Computed values

crystal; case; functional; remark; quadrupole coupling C_Q of ¹⁷O [MHz]
non-crystalline In-Zn oxide of metal composition In:Zn = 5:1; "O atom (bonded to 3 In and 1 Zn; 2.64 Å from the defect) at interstitial H (charge -1; as H on metal; nearest metals Zn at 1.7 Å, In at 2.0 Å, Zn at 2.5 Å, Zn at 3.2 Å and In at 3.3 Å)"; LAK on r2SCAN geometries; "such values missed their lab check; a learned potential made the glass; usually not the lowest form at this charge"; -1.43
amorphous mixed oxide of indium, gallium and zinc in the atomic proportions 3:1:1; "O atom (bonded to 1 In and 2 Ga; 3.62 Å from the defect) at an O vacancy (charge +2; the missing O was bonded to 1 In, 1 Ga and 1 Zn; nearest metals In at 2.1 Å, Ga at 2.1 Å, Zn at 2.4 Å, In at 3.2 Å and Ga at 3.3 Å)"; HSE06 on r2SCAN geometries; "such values missed their lab check; a learned potential made the glass"; 5.46